First-principles data

| formula | case | functional | result |
|---|---|---|---|
| an intermediate of the gas-phase ligand exchange Rh(C2H4)2(acac) + SiH3N(CH3)2 → Rh(N(CH3)2)(C2H4)2 + SiH3OC(CH3)(CHC(CH3)(O)) | singlet, with both the old and the new bonds; acac: acetylacetonate | ωB97X-D3(BJ) | d(Rh–O) for the bond broken by the reaction 2.12 Å; bond order (Mayer) of the Rh–O bond broken on going from reactants to products 0.14; d(Si–N) for the bond broken by the reaction 1.93 Å; bond order (Mayer) of the Si–N bond broken on going from reactants to products 0.61; Rh-N bond distance (bond that forms during the reaction) 2.12 Å; MBO of the Rh–N bond that forms in the reaction 0.38 |
| intermediate of the gas-phase ligand exchange Rh(acac)(cod) + Al(CH3)2Cl → Rh(cod)Cl + Al(acac)(CH3)2 | singlet, with both the old and the new bonds; acac: acetylacetonate, cod: 1,5-cyclooctadiene | ωB97X-D3(BJ) | d(Rh–O) for the bond broken by the reaction 2.12 Å; bond order (Mayer) of the Rh–O bond broken on going from reactants to products 0.27; d(Al–Cl) for the bond broken by the reaction 2.28 Å; bond order (Mayer) of the Al–Cl bond broken on going from reactants to products 0.65; Rh-Cl bond distance (bond that forms during the reaction) 2.43 Å; MBO of the Rh–Cl bond that forms in the reaction 0.51 |